With r²SCAN, we obtain for chalcopyrite zinc tin arsenide in I-42d, #122 a lattice constant a of 5.864 angstrom, a lattice parameter c of 11.77 angstrom, a calculated density of 5.481 g cm⁻³, a mean nearest-neighbor separation of 2.505 angstrom and a minimum distance from Sn to any other atom of 2.623 angstrom. In the lab, it shows a = 5.851, c = 11.704 Å (chalcopyrite, 298 K) and a density of 5.53 g/cm³ (298 K, pycnometry). With r2SCAN+SOC, we obtain for Ti2Hf2C3 in I4/mmm, #139 a V/N of 13.0 Å^3/atom. Calculations on SnCuS3 in R-3, #148 with HSE06+D3(BJ) yield a lowest optical phonon frequency at Γ (imaginary shown as negative) of 61.04 cm-1. Calculations on ScLuB2O6 in R-3, #148 (uniaxially strained by +0.5% along [0001]) with GGA-PBEsol (remark: without LO-TO splitting) yield a highest-frequency Γ mode without LO–TO splitting of 1228 cm-1. With MACE-MPA-0 (machine-learned potential), we obtain for KHCl2 in C2/c, #15 (remark: doubtful: it relaxed to a cell whose proportions differ from the given one's by over 8%) an enthalpy of formation of -1.36 eV per atom. With HISS, we obtain for In5P3As2 in C2 a V/N of 26.2 Å^3/atom. With B3PW91, we obtain for HgPdTl2Cl6 in C2/m, #12 (+3% shear deformation between [001] and [010]) a computed bandgap energy of 3.19 eV. Calculations on VTa2HfC2 in Pm, #6 with r²SCAN yield an electronic DOS in a window of about ±0.2 eV centered on the Fermi energy of 0.576 states/eV per atom, an unscreened plasma energy averaged over polarisation directions of 3.504 eV and a (ρλ)_avg over directions of 13.87 10⁻¹⁶ Ω m². Calculations on AgHfY in P21/m, #11 with r²SCAN yield an electronic DOS in a window of about ±0.4 eV centered on the Fermi energy of 0.773 states/eV per atom and a Γ-point frequency of the computational cell's topmost phonon branch of 179.3 cm-1. Calculations on Mg2PN3 in Cmc21 (+1% biaxial strain in the (100) plane) with GGA-PBEsol (remark: without LO-TO splitting) yield a highest-frequency Γ mode without LO–TO splitting of 979 cm-1. With HSE06, we obtain for AlCu2LaMg in I-4m2, #119 an enthalpy of formation of -0.26 eV per atom. Calculations on InB3P2Sb2 in Cmm2, #35 with PET-OMAD-S (machine-learned potential) yield a V/N of 18.3 Å^3/atom.